CuErPb (P63mc, hexagonal) by r²SCAN => E_form -0.60 eV atom⁻¹
Al4CoNi2Ti (P4/mmm, tetragonal), neutral Co(Al), relative to the pure elements, supercell of 32 atoms by HSE (remark: doubtful: it includes the strain energy of another functional's geometry) => formation energy E_f 1.43 eV
Ba6FO5(010) slab (C2/m, monoclinic), film thickness 5.8 Å by HSE => computed band-gap energy 0.00 eV
Te3TiZr(010) slab (P21/m, monoclinic), film thickness 7.6 Å by SCAN+rVV10 (remark: doubtful: the gap is so narrow that the bands may be crossed or inverted) => computed smallest direct gap 0.272 eV
CsLaSTe(11-20) slab (R3m, rhombohedral), film thickness 8.9 Å by HISS => computed band-gap energy 2.97 eV
AsHfSc (Pmm2, orthorhombic) by HSE => density of electronic states g(E) within roughly 0.4 eV on either side of the Fermi level 0.490 states/eV per atom
Co4Fe3MnNi8 (Pmm2, orthorhombic) by HSE (remark: doubtful: the cell isn't fully relaxed) => density of electronic states g(E) within roughly 0.4 eV on either side of the Fermi level 0.281 states/eV per atom, DOS spin polarization near E_F -33.32 %, largest local spin magnetic moment μ_spin 3.972 μ_B
Mg14NiSn (Amm2), neutral Mg vacancy (site 2 of 7), 32-atom cell, from the pure elements by r2SCAN+rVV10 => formation energy E_f 0.90 eV
AgPt(10-11) slab (R-3m, rhombohedral), film thickness 4.8 Å by r²SCAN => nearest-neighbor distance averaged over all atoms 2.689 Å, height difference between the highest and lowest nuclei in the film 3.300 Å, minimum nearest-neighbour distance 2.644 Å
Mg3LaY2Ir3 (Amm2), (010) surface, 6.3 Å film by r²SCAN => nearest-neighbor distance averaged over all atoms 2.738 Å, height difference between the highest and lowest nuclei in the film 4.910 Å, minimum nearest-neighbour distance 2.647 Å
δ′-NTi2 (I41/amd, tetragonal) by DFT-LDA => computed band-gap energy 0.00 eV
TiVMo2N4 (P3m1) by GGA-PBEsol => V/N 9.4 Å³ per atom
ordered Cd0.75Zn0.25S(11-20) slab (R3m, rhombohedral), film thickness 8.1 Å by HSE => computed smallest direct gap 2.800 eV
CsNaSe (P4/nmm, tetragonal), Cd(Na), 1 out of 8 by HSE => computed largest energy gap near the Fermi level 2.306 eV, computed E_gap (HOMO-LUMO) 0.000 eV
CN4Y5 (R-3m, rhombohedral) by r2SCAN+SOC => density of electronic states g(E) within roughly 0.4 eV on either side of the Fermi level 0.236 states/eV per atom
HgCoC4N4Se4 (P1), O substituting for N, 1 in 8 by r2SCAN+rVV10 => total spin magnetic moment of the cell 5 μ_B, largest local spin magnetic moment μ_spin 2.467 μ_B